DFT results

## Na2SrCdSb2 (Pmc21), neutral Sb vacancy (next to 2 Cd, 6 Na and 1 Sr), 24-atom cell
r2SCAN+rVV10 results
remark: doubtful
net spin moment of the cell: 0.329 μB
largest spin moment on one atom: 0.028 μB

## monoclinic ordered MoTe1.5S0.5 (Cm), sheet, 2 ML
DFT-LDA results
remark: doubtful
electron affinity: 4.82 eV